Within DFT (LDA), Ag2YInTe4 (I-4) is found to have a heat of formation of -0.41 eV per atom.
Within DFT-r2SCAN, PbSiGe2 (P3m1) (-1.5% uniaxial strain along [0001]) is found to have a mean atomic volume of 26.0 Å³ per atom.